Computed values

ordered Ga0.875Al0.125P0.875As0.125 in Cm, antimony-on-phosphorus substitution (site 1 of 7), 1-in-14 replacement
functional: MS-PBEl
calculated widest gap near the Fermi level: 1.269 eV
calculated gap between filled and empty levels: 1.269 eV

MgYbGa4 in P-6m2, (11-20) surface, 4.4 Å film
functional: r²SCAN
density of states within about 0.2 eV of the Fermi level: 0.778 states/eV per atom

Al6P5As in C222, germanium-on-aluminum substitution (next to 4 P), x_Ge = 4.17%
functional: rVV10
remark: doubtful
net spin moment of the cell: 0.003 μB
largest spin moment on one atom: 0.000 μB

Ca2Ir2Ga in Immm
functional: r²SCAN
density of states within about 0.2 eV of the Fermi level: 0.389 states/eV per atom

HfZrB4 in P6/mmm, (11-20) surface, 9.4 Å film
functional: GGA-PBEsol
surface energy: 3.92 J/m²

Ga4AlP5 in R3m
functional: PET-OMat-S (machine-learned potential)
lowest optical phonon at the zone centre (negative if imaginary): 56.91 cm⁻¹

Au5Ga2Pb2 in C2/m
functional: PET-MAD-S 1.6 (machine-learned potential)
shear modulus (Hill average): 13.40 GPa
Young's modulus (Hill average): 37.84 GPa
highest zone-centre vibration of the computed cell: 179.9 cm⁻¹
Poisson's ratio (Hill average): 0.412
longitudinal speed of sound in a polycrystal: 2.604 km/s
transverse speed of sound in a polycrystal: 1.007 km/s

intermetallic PdAu3In2 in C2/m
functional: PET-MAD-S 1.6 (machine-learned potential)
volume: 18.6 Å³ per atom

Au5Zn2 in C2/c, (001) surface, 7.3 Å film
functional: HSE
calculated band gap: 0.00 eV

intermetallic La2Rh3PdSn2 in P3m1, indium-on-tin substitution (next to 3 Pd and 3 Rh), 1-in-8 replacement
functional: r²SCAN
substitution energy: 0.29 eV

SrNbIr2Al in I-4m2, Zr substituting for Nb, 1 in 5
functional: GGA-PBEsol
substitution energy: -0.76 eV

AgBO2(110) surface in I-42d, 8.2-Å-thick slab
functional: DFT-LDA
remark: doubtful: it includes the strain energy of another functional's geometry
surface energy: 0.79 J/m²